Relaxed structures from a DFT study of a P vacancy near the interface of pseudomorphic In0.5Ga0.5As on InP(001)

They can include metastable forms and reference structures, such as a clean host or a free molecule. Learned potentials proposed many of the starting structures, and made any amorphous part.

A periodic cell (As56Ga24In72P39, charge -3), relaxed in HSE06:
191
Lattice="11.8138 0 0 0 11.8138 0 0 0 35.5036" pbc="T T T"
As 4.383 1.559 0.737
As 10.29 1.558 0.739
As 1.538 4.335 0.739
As 7.445 4.336 0.736
As 4.385 7.466 0.74
As 10.291 7.465 0.737
As 1.539 10.242 0.736
As 7.446 10.243 0.738
Ga 2.958 2.951 2.214
Ga 8.865 2.951 2.213
In 0.005 5.902 2.182
In 5.912 5.902 2.182
Ga 2.959 8.858 2.214
Ga 8.866 8.857 2.213
In 0.006 11.808 2.181
In 5.912 11.809 2.181
As 1.592 1.467 3.67
As 7.5 1.466 3.671
As 4.305 4.452 3.672
As 10.212 4.451 3.672
As 1.593 7.373 3.671
As 7.499 7.374 3.67
As 4.306 10.359 3.672
As 10.212 10.358 3.671
In 5.9 2.96 5.134
In 11.807 2.961 5.136
In 5.9 8.867 5.135
In 11.807 8.867 5.134
Ga 2.946 0.011 5.155
Ga 8.854 0.009 5.158
Ga 2.946 5.917 5.159
Ga 8.852 5.916 5.156
As 4.306 1.494 6.614
As 10.214 1.493 6.616
As 1.567 4.45 6.616
As 7.474 4.449 6.612
As 4.306 7.402 6.617
As 10.211 7.4 6.612
As 1.567 10.359 6.61
As 7.475 10.355 6.615
In 5.887 0.02 8.108
In 11.797 0.019 8.109
Ga 2.935 2.975 8.088
Ga 8.84 2.976 8.086
In 5.888 5.925 8.108
In 11.791 5.928 8.108
Ga 2.931 8.887 8.085
Ga 8.841 8.88 8.088
As 1.565 1.516 9.561
As 7.468 1.519 9.557
As 10.192 4.449 9.56
As 4.286 4.45 9.56
As 1.553 7.436 9.553
As 7.471 7.421 9.56
As 4.285 10.359 9.56
As 10.197 10.354 9.559
Ga 2.923 0.035 11.045
Ga 8.83 0.033 11.029
Ga 8.828 5.938 11.042
Ga 2.913 5.95 11.022
In 5.875 2.984 11.064
In 11.785 2.986 11.06
In 5.873 8.889 11.058
In 11.78 8.896 11.075
As 4.281 1.504 12.515
As 10.193 1.494 12.498
As 1.541 4.507 12.492
As 7.447 4.49 12.512
As 4.27 7.407 12.495
As 10.186 7.401 12.515
As 1.546 10.402 12.518
As 7.452 10.398 12.492
In 5.868 0.033 14.029
In 11.778 0.06 14.047
Ga 2.905 3.024 13.962
Ga 8.827 2.991 13.962
In 5.841 5.95 14.028
In 11.776 5.951 14.047
Ga 2.909 8.899 13.979
Ga 8.8 8.901 13.968
As 1.535 1.622 15.449
As 7.46 1.554 15.442
As 7.398 7.486 15.444
As 10.179 10.337 15.432
As 10.163 4.44 15.452
As 4.253 4.452 15.473
As 1.563 7.454 15.467
As 4.263 10.357 15.453
Ga 8.825 0.035 16.883
Ga 2.888 0.086 16.867
Ga 8.774 5.97 16.862
In 5.86 2.996 16.979
In 11.78 3.067 17.045
Ga 2.906 5.956 16.977
In 5.796 8.894 17.041
In 11.768 8.905 16.995
As 10.212 7.281 18.321
As 1.537 10.498 18.322
As 4.314 1.436 18.386
As 10.238 1.411 18.364
As 7.388 4.579 18.381
As 7.418 10.468 18.365
As 1.439 4.68 18.504
As 4.216 7.391 18.5
In 8.816 2.97 19.934
In 8.897 8.906 19.925
In 5.889 0.039 19.983
In 2.904 3.034 19.969
In 5.828 5.957 20.009
In 11.766 11.78 19.97
In 11.756 6.199 20.22
In 2.651 8.901 20.183
P 1.48 1.46 21.405
P 7.38 1.494 21.432
P 10.334 4.364 21.39
P 7.414 7.394 21.403
P 10.507 10.151 21.449
P 4.479 10.321 21.395
P 4.332 4.516 21.5
In 0.731 8.116 22.247
In 8.957 11.716 22.779
In 0.013 2.93 22.883
In 5.874 2.985 22.887
In 8.931 5.897 22.876
In 5.934 8.849 22.885
In 2.962 11.741 22.877
In 2.744 6.125 22.956
P 10.539 7.401 24.167
P 1.456 10.13 24.163
P 4.456 1.43 24.347
P 10.371 1.397 24.328
P 7.429 4.404 24.347
P 7.463 10.306 24.331
P 1.514 4.342 24.396
P 4.526 7.345 24.4
In 11.811 5.873 25.74
In 9.005 8.773 25.684
In 2.987 8.862 25.738
In 0.088 11.668 25.681
In 2.981 2.877 25.828
In 8.906 2.894 25.776
In 5.987 5.877 25.831
In 5.965 11.769 25.777
P 1.514 7.345 27.246
P 1.493 1.367 27.268
P 7.421 1.438 27.286
P 4.472 4.39 27.291
P 10.371 4.385 27.278
P 7.492 7.365 27.272
P 4.476 10.304 27.277
P 10.391 10.286 27.251
In 0.039 2.891 28.704
In 5.943 2.917 28.742
In 2.979 5.882 28.716
In 8.913 5.866 28.742
In 0.048 8.813 28.708
In 5.968 8.822 28.705
In 2.994 11.762 28.741
In 8.914 11.761 28.71
P 10.363 1.445 30.223
P 4.455 1.45 30.235
P 1.509 4.383 30.211
P 7.422 4.394 30.236
P 4.465 7.364 30.212
P 10.379 7.36 30.233
P 1.512 10.285 30.233
P 7.428 10.3 30.223
In 2.979 2.929 31.7
In 8.893 2.919 31.702
In 0.038 5.87 31.665
In 5.933 5.881 31.665
In 2.991 8.824 31.701
In 8.895 8.83 31.699
In 0.032 11.78 31.664
In 5.942 11.781 31.666
P 1.491 1.435 33.179
P 7.4 1.434 33.183
P 4.455 4.433 33.18
P 10.366 4.428 33.18
P 1.498 7.336 33.182
P 7.399 7.343 33.179
P 4.46 10.336 33.18
P 10.366 10.337 33.182
In 0.019 2.933 34.626
In 5.925 2.935 34.623
In 0.022 8.838 34.622
In 5.928 8.841 34.625
In 2.975 5.888 34.676
In 8.88 5.888 34.669
In 2.974 11.796 34.669
In 8.882 11.794 34.672

A periodic cell (As56Ga24In72P39, net moment 1 μB), relaxed in HSE06:
191
Lattice="11.8138 0 0 0 11.8138 0 0 0 35.5036" pbc="T T T"
As 4.374 1.56 0.74
As 10.279 1.558 0.74
As 1.528 4.338 0.741
As 7.434 4.337 0.739
As 4.373 7.465 0.74
As 10.281 7.467 0.739
As 1.527 10.242 0.738
As 7.435 10.245 0.741
Ga 2.951 2.953 2.22
Ga 8.857 2.952 2.22
In 5.905 5.905 2.189
In 11.812 5.905 2.189
Ga 2.95 8.859 2.219
Ga 8.859 8.859 2.22
In 5.905 11.812 2.189
In 11.812 11.811 2.188
As 1.59 1.465 3.675
As 7.498 1.465 3.675
As 4.303 4.45 3.676
As 10.21 4.449 3.674
As 1.591 7.371 3.675
As 7.498 7.372 3.675
As 4.303 10.356 3.674
As 10.21 10.356 3.675
In 5.901 2.959 5.134
In 11.808 2.961 5.136
In 5.901 8.867 5.135
In 11.808 8.867 5.135
Ga 2.948 0.007 5.158
Ga 8.854 0.007 5.16
Ga 2.947 5.915 5.16
Ga 8.855 5.914 5.159
As 4.313 1.489 6.619
As 10.219 1.49 6.619
As 1.573 4.444 6.621
As 7.481 4.441 6.617
As 4.311 7.397 6.62
As 10.22 7.396 6.619
As 1.574 10.349 6.618
As 7.48 10.35 6.619
In 5.897 0.016 8.104
In 11.805 0.015 8.1
Ga 2.944 2.969 8.084
Ga 8.85 2.969 8.085
In 5.898 5.921 8.099
In 11.805 5.926 8.106
Ga 2.942 8.877 8.087
Ga 8.851 8.876 8.083
As 1.579 1.504 9.562
As 7.484 1.506 9.568
As 4.303 4.442 9.562
As 10.207 4.444 9.565
As 1.576 7.418 9.571
As 7.485 7.41 9.561
As 4.3 10.352 9.566
As 10.209 10.35 9.561
Ga 2.938 0.025 11.032
Ga 8.849 0.022 11.027
In 11.802 2.977 11.043
Ga 2.942 5.93 11.026
Ga 8.845 5.931 11.03
In 5.893 8.88 11.043
In 5.892 2.978 11.052
In 11.797 8.893 11.056
As 4.3 1.494 12.515
As 10.216 1.489 12.506
As 1.569 4.474 12.503
As 7.471 4.478 12.515
As 4.308 7.394 12.508
As 10.208 7.396 12.511
As 1.563 10.393 12.52
As 7.476 10.375 12.502
Ga 8.85 2.985 13.946
Ga 2.931 8.884 13.948
In 5.89 0.024 14
In 11.804 0.057 14.033
Ga 2.93 2.991 13.962
In 5.888 5.941 14.028
In 11.805 5.942 14.007
Ga 8.835 8.887 13.957
As 7.485 1.539 15.432
As 10.208 4.436 15.444
As 4.285 10.337 15.435
As 10.206 10.333 15.439
As 1.57 1.584 15.49
As 4.274 4.444 15.469
As 1.585 7.44 15.454
As 7.478 7.451 15.476
Ga 2.934 0.028 16.874
Ga 8.848 0.033 16.857
In 5.888 2.984 16.935
Ga 2.923 5.945 16.933
Ga 8.864 5.936 16.887
In 11.807 3.071 17.02
In 5.842 8.887 16.974
In 11.796 8.889 16.953
As 10.263 1.418 18.347
As 7.418 10.471 18.339
As 4.343 1.418 18.36
As 7.433 4.551 18.358
As 10.299 7.294 18.393
As 4.281 7.351 18.447
As 1.546 10.437 18.37
As 1.47 4.696 18.516
In 5.894 0.03 19.949
In 11.795 0.008 19.924
In 2.887 2.971 19.895
In 8.858 2.981 19.908
In 5.91 5.964 19.941
In 8.845 8.89 19.864
In 2.799 8.853 20.105
In 0.025 6.187 20.271
P 1.473 1.471 21.402
P 7.415 1.476 21.397
P 4.472 4.376 21.36
P 10.346 4.412 21.408
P 7.412 7.401 21.401
P 4.46 10.33 21.404
P 10.389 10.262 21.361
In 0.183 8.533 22.444
In 8.907 11.757 22.837
In 5.938 2.899 22.898
In 11.795 2.917 22.858
In 8.874 5.88 22.879
In 5.942 8.868 22.855
In 2.948 11.767 22.864
In 3.176 5.671 23.064
P 10.425 7.383 24.237
P 1.435 10.166 24.168
P 4.423 1.44 24.341
P 10.348 1.429 24.335
P 7.415 10.322 24.339
P 1.455 4.391 24.358
P 7.39 4.407 24.35
P 4.463 7.391 24.35
In 0.022 11.689 25.713
In 2.964 2.899 25.838
In 8.874 2.915 25.81
In 5.936 5.875 25.84
In 11.797 5.921 25.802
In 8.93 8.825 25.751
In 2.913 8.854 25.781
In 5.92 11.786 25.808
P 1.461 1.391 27.236
P 7.39 1.449 27.284
P 4.433 4.406 27.288
P 10.352 4.406 27.268
P 1.484 7.359 27.282
P 7.427 7.373 27.257
P 4.427 10.303 27.257
P 10.359 10.301 27.268
In 0.01 2.904 28.724
In 5.92 8.835 28.731
In 2.961 11.781 28.746
In 8.877 11.782 28.744
In 5.917 2.927 28.76
In 2.956 5.885 28.764
In 8.874 5.88 28.752
In 0.01 8.834 28.759
P 4.425 1.458 30.222
P 10.339 1.459 30.22
P 1.48 4.384 30.213
P 7.396 4.405 30.227
P 4.438 7.373 30.22
P 10.338 7.367 30.229
P 1.489 10.308 30.23
P 7.394 10.306 30.216
In 2.957 2.932 31.72
In 8.869 2.933 31.719
In 0.006 5.877 31.681
In 5.913 5.89 31.687
In 2.965 8.841 31.722
In 8.863 8.84 31.72
In 0.007 11.795 31.687
In 5.914 11.792 31.68
P 1.472 1.441 33.182
P 7.38 1.44 33.176
P 4.436 4.436 33.176
P 10.344 4.434 33.181
P 1.474 7.343 33.173
P 7.379 7.349 33.182
P 4.44 10.344 33.181
P 10.343 10.343 33.178
In 0.002 2.941 34.64
In 5.909 2.941 34.635
In 0.003 8.845 34.632
In 5.91 8.849 34.64
In 2.956 5.894 34.684
In 8.864 5.895 34.685
In 2.957 11.802 34.685
In 8.863 11.802 34.683

A periodic cell (As56Ga24In72P39, charge -1), relaxed in HSE06:
191
Lattice="11.8138 0 0 0 11.8138 0 0 0 35.5036" pbc="T T T"
As 4.375 1.562 0.739
As 10.28 1.56 0.739
As 1.529 4.34 0.739
As 7.434 4.339 0.739
As 4.374 7.467 0.739
As 10.282 7.469 0.738
As 1.528 10.245 0.737
As 7.437 10.247 0.739
Ga 2.95 2.954 2.219
Ga 8.857 2.952 2.218
In 5.903 5.905 2.188
In 11.811 5.906 2.188
Ga 2.95 8.859 2.218
Ga 8.858 8.86 2.219
In 5.904 11.813 2.188
In 11.811 11.811 2.188
As 1.588 1.467 3.674
As 7.496 1.466 3.675
As 10.208 4.45 3.674
As 4.301 4.451 3.676
As 1.589 7.373 3.675
As 7.495 7.373 3.674
As 4.301 10.357 3.673
As 10.208 10.357 3.675
In 5.898 2.959 5.138
In 11.804 2.961 5.139
In 5.897 8.866 5.138
In 11.805 8.866 5.138
Ga 2.944 0.008 5.159
Ga 8.851 0.007 5.162
Ga 2.943 5.915 5.163
Ga 8.851 5.914 5.16
As 4.308 1.488 6.619
As 10.214 1.489 6.621
As 1.568 4.444 6.622
As 7.477 4.442 6.618
As 4.306 7.398 6.623
As 10.214 7.395 6.619
As 1.57 10.351 6.618
As 7.475 10.35 6.62
In 5.891 0.015 8.11
In 11.799 0.014 8.107
Ga 2.938 2.968 8.089
Ga 8.843 2.969 8.091
In 5.892 5.92 8.106
In 11.796 5.924 8.112
Ga 2.934 8.879 8.092
Ga 8.844 8.874 8.089
As 1.571 1.505 9.565
As 7.476 1.507 9.569
As 4.295 4.441 9.564
As 10.198 4.442 9.569
As 1.564 7.421 9.57
As 7.477 7.411 9.565
As 10.202 10.348 9.563
As 4.293 10.352 9.57
Ga 2.929 0.025 11.043
Ga 8.84 0.02 11.033
Ga 2.93 5.932 11.029
Ga 8.835 5.929 11.041
In 5.882 2.976 11.061
In 11.794 2.976 11.055
In 5.883 8.879 11.055
In 11.784 8.889 11.069
As 4.289 1.496 12.522
As 10.207 1.483 12.508
As 1.558 4.481 12.505
As 7.457 4.478 12.52
As 4.293 7.391 12.509
As 10.194 7.394 12.52
As 1.556 10.388 12.523
As 7.467 10.377 12.505
In 5.879 0.02 14.012
In 11.794 0.048 14.043
Ga 2.917 3.001 13.974
Ga 8.84 2.982 13.952
In 5.869 5.94 14.039
In 11.796 5.944 14.026
Ga 2.919 8.878 13.964
Ga 8.814 8.882 13.975
As 7.474 1.539 15.434
As 10.191 4.434 15.444
As 4.276 10.332 15.441
As 10.203 10.318 15.445
As 1.558 1.585 15.482
As 4.253 4.456 15.486
As 1.575 7.439 15.471
As 7.439 7.458 15.486
Ga 2.912 0.026 16.874
Ga 8.839 0.02 16.853
In 5.871 2.988 16.941
Ga 8.845 5.949 16.883
In 11.801 3.071 17.022
Ga 2.909 5.956 16.987
In 5.792 8.87 17.022
In 11.791 8.883 16.992
As 10.247 1.415 18.332
As 7.417 10.456 18.334
As 4.339 1.409 18.357
As 7.413 4.558 18.355
As 10.299 7.247 18.395
As 1.57 10.431 18.377
As 1.434 4.688 18.532
As 4.199 7.404 18.533
In 5.912 0.034 19.946
In 11.794 0.004 19.901
In 2.875 2.965 19.888
In 8.821 2.954 19.897
In 5.888 5.987 19.935
In 8.861 8.872 19.854
In 2.703 8.91 20.304
In 11.788 6.134 20.359
P 10.423 10.233 21.343
P 1.479 1.453 21.401
P 7.425 1.452 21.408
P 10.286 4.336 21.414
P 4.476 4.366 21.353
P 7.421 7.394 21.399
P 4.508 10.371 21.417
In 0.374 8.498 22.225
In 11.788 2.892 22.848
In 5.961 8.876 22.849
In 8.94 11.724 22.828
In 5.955 2.902 22.893
In 8.909 5.895 22.884
In 2.965 11.764 22.883
In 3.182 5.651 23.066
P 10.499 7.429 24.169
P 1.431 10.169 24.166
P 10.357 1.409 24.348
P 7.403 4.419 24.349
P 4.465 7.393 24.341
P 7.44 10.31 24.349
P 4.439 1.453 24.351
P 1.449 4.378 24.355
In 8.981 8.8 25.72
In 0.049 11.68 25.716
In 2.968 2.905 25.835
In 8.883 2.915 25.796
In 5.942 5.883 25.829
In 11.789 5.944 25.765
In 2.913 8.871 25.764
In 5.938 11.784 25.797
P 1.47 1.399 27.246
P 7.444 7.378 27.246
P 7.4 1.452 27.283
P 4.439 4.414 27.289
P 10.363 4.412 27.256
P 1.492 7.359 27.271
P 4.441 10.303 27.255
P 10.368 10.298 27.27
In 0.017 2.914 28.716
In 8.881 5.879 28.736
In 0.021 8.832 28.747
In 5.937 8.836 28.718
In 2.973 11.782 28.737
In 8.887 11.78 28.733
In 5.923 2.93 28.75
In 2.96 5.893 28.753
P 4.433 1.461 30.222
P 10.346 1.463 30.217
P 1.487 4.392 30.214
P 7.403 4.407 30.224
P 4.448 7.378 30.216
P 10.344 7.366 30.225
P 1.498 10.309 30.227
P 7.402 10.309 30.216
In 2.961 2.934 31.713
In 8.874 2.934 31.711
In 0.01 5.88 31.676
In 5.918 5.892 31.678
In 2.972 8.843 31.714
In 8.87 8.841 31.711
In 0.013 11.797 31.676
In 5.92 11.793 31.674
P 1.476 1.443 33.18
P 7.384 1.443 33.175
P 4.441 4.439 33.175
P 10.347 4.436 33.18
P 1.479 7.346 33.172
P 7.384 7.351 33.18
P 4.445 10.347 33.181
P 10.348 10.345 33.175
In 0.005 2.941 34.636
In 5.912 2.942 34.63
In 0.006 8.847 34.628
In 5.913 8.85 34.636
In 2.959 5.896 34.679
In 8.865 5.896 34.681
In 2.959 11.804 34.681
In 8.866 11.803 34.678

A periodic cell (As56Ga24In72P39, net moment 1 μB), relaxed in HSE06:
191
Lattice="11.8138 0 0 0 11.8138 0 0 0 35.5036" pbc="T T T"
As 4.375 1.562 0.738
As 10.28 1.56 0.738
As 1.528 4.34 0.738
As 7.434 4.339 0.738
As 4.372 7.467 0.736
As 10.282 7.469 0.737
As 1.528 10.245 0.737
As 7.436 10.247 0.739
In 0 -0.001 2.187
In 5.907 0 2.187
Ga 2.953 2.954 2.218
Ga 8.86 2.953 2.217
In 0 5.907 2.187
In 5.906 5.907 2.187
Ga 2.953 8.859 2.217
Ga 8.861 8.86 2.218
As 1.596 1.463 3.674
As 7.503 1.463 3.674
As 4.309 4.448 3.674
As 10.216 4.447 3.673
As 1.597 7.37 3.674
As 7.503 7.37 3.674
As 4.309 10.354 3.672
As 10.216 10.354 3.674
In 0.001 2.959 5.135
In 5.908 2.958 5.134
In 0.002 8.864 5.134
In 5.907 8.865 5.134
Ga 2.955 0.004 5.158
Ga 8.861 0.004 5.158
Ga 2.954 5.912 5.159
Ga 8.863 5.911 5.158
As 4.324 1.482 6.619
As 10.229 1.484 6.619
As 1.585 4.437 6.62
As 7.492 4.435 6.618
As 4.322 7.391 6.621
As 10.232 7.389 6.621
As 1.585 10.342 6.619
As 7.491 10.343 6.619
In 0.002 0.008 8.1
In 5.911 0.01 8.104
Ga 2.957 2.962 8.084
Ga 8.862 2.962 8.087
In 0.006 5.917 8.107
In 5.91 5.915 8.099
Ga 2.953 8.87 8.088
Ga 8.862 8.868 8.084
As 1.593 1.494 9.562
As 7.5 1.495 9.57
As 4.319 4.433 9.563
As 10.224 4.433 9.566
As 1.594 7.405 9.575
As 7.5 7.4 9.563
As 4.317 10.341 9.567
As 10.223 10.341 9.563
Ga 2.954 0.014 11.03
Ga 8.865 0.01 11.033
In 0.004 2.963 11.046
Ga 2.965 5.92 11.033
Ga 8.864 5.921 11.03
In 5.909 8.87 11.046
In 5.909 2.969 11.052
In 11.808 8.875 11.055
As 4.319 1.481 12.514
As 10.237 1.472 12.514
As 1.586 4.463 12.504
As 7.495 4.463 12.514
As 4.34 7.375 12.52
As 10.219 7.385 12.519
As 1.586 10.368 12.512
As 7.494 10.36 12.51
Ga 2.953 8.866 13.946
In 0.009 0.018 14.026
In 5.908 0.011 14.002
Ga 2.953 2.982 13.957
Ga 8.867 2.971 13.951
In 0.007 5.928 14.007
In 5.937 5.93 14.042
Ga 8.846 8.871 13.976
As 7.507 1.52 15.436
As 10.221 4.428 15.449
As 4.312 10.311 15.436
As 1.597 1.545 15.464
As 4.309 4.433 15.461
As 1.599 7.429 15.452
As 7.518 7.433 15.523
As 10.226 10.307 15.455
Ga 2.964 0.009 16.863
Ga 8.859 0.006 16.867
In 5.915 2.973 16.936
Ga 2.954 5.938 16.912
Ga 8.927 5.928 16.95
In 11.808 3.003 16.972
In 5.847 8.865 17.002
In 11.807 8.852 16.975
As 4.389 1.375 18.346
As 10.253 1.412 18.352
As 1.538 4.577 18.415
As 7.434 4.558 18.37
As 7.458 10.423 18.359
As 1.534 10.454 18.354
As 10.418 7.234 18.502
As 4.248 7.357 18.478
In 11.805 0.029 19.928
In 2.953 2.933 19.882
In 8.853 2.983 19.914
In 8.879 8.832 19.891
In 5.878 5.943 19.955
In 5.92 11.807 19.953
In 2.744 8.894 20.119
In 0.249 5.972 20.282
P 1.47 1.497 21.401
P 7.384 1.499 21.401
P 4.412 4.409 21.375
P 10.357 4.404 21.415
P 7.381 7.404 21.404
P 4.439 10.331 21.41
P 10.372 10.296 21.361
In 2.762 5.856 22.711
In 0.183 8.801 22.663
In 8.878 5.906 22.849
In 8.859 11.775 22.846
In 2.97 0.014 22.855
In 11.778 2.914 22.898
In 5.903 2.961 22.891
In 5.876 8.836 22.88
P 4.31 7.322 24.225
P 10.436 7.401 24.228
P 10.309 1.429 24.347
P 4.436 1.474 24.348
P 1.445 4.401 24.344
P 7.389 4.444 24.331
P 1.496 10.303 24.284
P 7.378 10.31 24.326
In 8.909 8.839 25.746
In 2.956 2.943 25.815
In 8.847 2.942 25.808
In 5.847 5.9 25.75
In 11.801 5.91 25.791
In 2.948 8.83 25.78
In 5.912 11.794 25.807
In 11.807 11.761 25.783
P 7.377 7.37 27.205
P 1.466 1.444 27.256
P 7.377 1.463 27.282
P 4.423 4.429 27.278
P 10.331 4.426 27.265
P 1.471 7.371 27.274
P 4.424 10.31 27.258
P 10.337 10.308 27.273
In 11.81 2.937 28.734
In 8.834 5.899 28.725
In 5.921 8.843 28.722
In 2.949 11.791 28.741
In 8.861 11.797 28.748
In 5.901 2.945 28.751
In 2.945 5.901 28.756
In 11.812 8.84 28.755
P 4.416 1.469 30.217
P 10.331 1.473 30.218
P 1.474 4.407 30.218
P 7.382 4.417 30.221
P 4.433 7.385 30.214
P 10.313 7.373 30.213
P 1.478 10.317 30.225
P 7.385 10.314 30.216
In 2.948 2.942 31.716
In 8.858 2.946 31.714
In 5.903 5.9 31.683
In 11.802 5.894 31.675
In 8.856 8.849 31.717
In 2.958 8.851 31.715
In 5.904 11.802 31.677
In 11.812 11.805 31.683
P 1.467 1.448 33.179
P 7.374 1.448 33.172
P 4.431 4.442 33.175
P 10.338 4.442 33.178
P 1.466 7.352 33.168
P 7.374 7.355 33.179
P 10.339 10.35 33.175
P 4.434 10.351 33.178
In 5.906 2.948 34.632
In 11.812 2.948 34.636
In 0.001 8.854 34.63
In 5.906 8.855 34.637
In 2.949 5.901 34.678
In 8.858 5.902 34.683
In 2.953 11.808 34.683
In 8.858 11.809 34.679
